α-cristobalite SiO2(101) surface with 4.9 single silanol groups per nm², band of the Si-O stretch of O bonded to Ru and Si (one mode per cell) at the reacting site after the step O-Ru(C5H5)(CO)2* + H2O → O-Ru(OH)(CO)2* + CpH (earlier: RuCpEt(CO)2 binds at O-H and loses Et as C2H6), simulation cell of 1.6 nm² | r2SCAN+rVV10 (remark: not checked against measurements; the product may have lower forms) | IR band intensity per simulation cell (electric field along the surface normal) 140 km/mol